Simulation summary

low quartz (SiO2), C_{Si}–C_{O} complex, charge +1, C1 symmetry, local vibrational mode: the 3rd highest of 3 by RPBE at r2SCAN's lattice (remark: its lab check passed, but had no case like this; may lie within the host's longitudinal optical band) -> harmonic wavenumber 1249 cm-1
monoclinic HfO2 in No. 14, Mg_{Hf}–C_{O} complex, charge 0, at a 3-fold site of O, C1 symmetry, local vibrational mode: the only one, mainly a stretch of O-C by HSE06 at r2SCAN's lattice (remark: its lab check passed, but had no case like this) -> harmonic wavenumber 1302 cm-1
Si(001)-2×1 surface without adsorbates, band of the P-H stretch of PH2 bonded to Si (2 modes per cell) at the reacting site after the step PH3(g) → PH2* + H* (at the two atoms of one dimer (bare Si and bare C)), 2.4 nm² supercell by r2SCAN+rVV10 (remark: the product may have lower forms) -> harmonic wavenumber (intensity-weighted mean) 2351 cm-1, anharmonic wavenumber (Morse estimate) 2258 cm-1, harmonic wavenumber with D in place of H 1687 cm-1
AlN(10-10) with NH2 and H coadsorbed one per site on all first-layer Al and N atoms respectively, band of the antisymmetric N-H stretch of weakly hydrogen-bonded NH2 bonded to Al (one mode per cell) at the reacting site after the step N-H* + Hf(NMe2)4 → N-Hf(NMe2)3* + HNMe2, 0.9 nm² supercell by DFT-PBEsol (remark: the product may have lower forms) -> harmonic wavenumber 3453 cm-1
α-Al2O3, H_{i}–Zr_{Al} complex, charge -2, C3 symmetry, local vibrational mode: the 2nd highest of 2, a bend or wag of H across its bonds to Al and Zr, 2-fold degenerate by DFT-r2SCAN -> harmonic wavenumber 1151 cm-1
4H-SiC, C_{Si}–Al_{Si} complex, 4H polytype, charge -1, C1 symmetry, local vibrational mode: the 3rd highest of 3, mostly of atoms other than the defect's C, in a phonon gap by PBEsol at r2SCAN's lattice (remark: its lab check passed, but had no case like this) -> harmonic wavenumber 685 cm-1
β-Si3N4, Mg_{Si}, charge -2, Cs symmetry, local vibrational mode: the 2nd highest of 3, mostly of atoms other than the defect's Mg by RPBE at r2SCAN's lattice -> harmonic wavenumber 1192 cm-1
gaseous RhH(CO), name: carbonylhydridorhodium by ωB97X-D3(BJ) -> harmonic wavenumber (mode 1 of 6 in ascending order) 350 cm-1, harmonic wavenumber (mode 2 of 6 in ascending order) 401 cm-1, harmonic wavenumber (mode 3 of 6 in ascending order) 543 cm-1, harmonic wavenumber (mode 4 of 6 in ascending order) 805 cm-1, harmonic wavenumber (mode 5 of 6 in ascending order) 2116 cm-1, harmonic wavenumber (mode 6 of 6 in ascending order) 2242 cm-1